monoclinic ZrO<sub>2</sub> [P2<sub>1</sub>/c], substitutional iridium on the zirconium site (Ir<sub>Zr</sub>), charge +3, spin 2, about C1 symmetry, nucleus: Zr with 7 O at 2.04 to 2.26 Å, 3.23 Å from the atom with the most spin
functional: PBEsol on HSE06 geometries
remark: not checked against measurements; not a gapped ground state in this method
quadrupole coupling eQVzz/h of ⁹¹Zr: 23.5 MHz

ordered Hf<sub>0.5</sub>Zr<sub>0.5</sub>O<sub>2</sub> [Pc], yttrium–aluminum defect pair (Y<sub>Hf</sub>–Al<sub>Hf</sub>), polar orthorhombic phase, Hf and Zr in alternate (001) planes, charge -1, spin 1/2, about C1 symmetry, nucleus: Zr with 7 O at 2.02 to 2.33 Å, 2.33 Å from the atom with the most spin
functional: r²SCAN on HSE06 geometries
remark: this charge is never the stable one
quadrupole coupling eQVzz/h of ⁹¹Zr: -41.1 MHz
net spin on the atom (in its Voronoi cell): -0.007 electrons